First-principles data

At the TM level, Ru2CuNiAl4 in P4mm shows an energy of formation of -0.56 eV per atom.

According to GGA-PBEsol, TaMoCo2 in P2_1/m has an energy of formation of -0.09 eV per atom.